Calculated properties

BaCuCrAs2(100) in I-4m2, 4.1 Å film; DFT (PBEsol); D(E) averaged from about 0.2 eV below to about 0.2 eV above EF 0.350 states/eV per atom; spin polarisation near the Fermi level 100 %; largest local magnetic moment (spin contribution) 2.937 μB
wurtzite ZnTe, tantalum substituting for zinc, 1 in 18; optB86b-vdW (remark: doubtful: the moment doesn't fit the electron count, so bands are partly filled on this k-mesh); total magnetic moment per cell 2.75 μB; largest local magnetic moment (spin contribution) 1.451 μB